Computed values

We ran GGA-PBE on tetragonal CeAgCuGe2 in I-4m2 (biaxially strained by +1% in the (001) plane) and found that its ε_zz (z normal to the (001) plane) is -0.964 %.

We ran r²SCAN on tetragonal Hf3Zr2O10 in I4/mmm (biaxially strained by -1.5% in the (001) plane) and found that its ε_zz (z normal to the (001) plane) is 0.565 %.

We ran GGA-PBE on tetragonal In3GaAs2Sb2 in P-4m2 (biaxially strained by +1.5% in the (001) plane) and found that its ε_zz (z normal to the (001) plane) is -1.604 %.

When tetragonal tungsten triselenide in P-42_1m (biaxially strained by -0.8% in the (001) plane) is calculated with PBE+D3(BJ), the ε_zz (z normal to the (001) plane) is 0.310 %.

When tetragonal Zn4ZrSb2As2 in P4/mmm (biaxially strained by -3% in the (001) plane) is calculated with GGA-PBEsol, the ε_zz (z normal to the (001) plane) is 1.936 %.

We ran GGA-PBEsol on tetragonal tungstic oxide in P4/nmm (biaxially strained by +1.5% in the (001) plane) and found that its ε_zz (z normal to the (001) plane) is -1.105 %.

We ran GGA-PBE on tetragonal Pt3Fe in P4/mmm (biaxially strained by +2.4% in the (001) plane) and found that its ε_zz (z normal to the (001) plane) is -2.948 %.

When tetragonal Ba2CaTi3O9 in P4/mmm (biaxially strained by +1% in the (001) plane) is calculated with GGA-PBE, the ε_zz (z normal to the (001) plane) is -0.668 %.

When tetragonal MgVPCl in P4/mmm (biaxially strained by -0.75% in the (001) plane) is calculated with GGA-PBE, the ε_zz (z normal to the (001) plane) is 0.200 %.

When tetragonal GaAlSb2 in P-4m2 (biaxially strained by -1% in the (001) plane) is calculated with GGA-PBE, the ε_zz (z normal to the (001) plane) is 0.893 %.

When tetragonal Cu2HgSiSe4 in I-4 (biaxially strained by -1.6% in the (001) plane) is calculated with GGA-PBE (remark: doubtful), the ε_zz (z normal to the (001) plane) is 2.042 %.

When tetragonal Sr2HfSnO6 in I4/m (biaxially strained by -2% in the (001) plane) is calculated with GGA-PBEsol, the ε_zz (z normal to the (001) plane) is 1.288 %.